Computed values

crystal; space group; functional; cell volume per atom [Å3/atom]
Hf3Rh2Pd2; C2/m; DFT (r2SCAN); 17.1
Cs2 Np3 O14 Se2; P-1, no. 2; DFT (r2SCAN); 19.4
Ag1 Mg1 Pd1 Sn1; F-43m, no. 216; DFT (r2SCAN); 17.8
Ag5 In1; P-62m, no. 189; DFT (r2SCAN); 17.9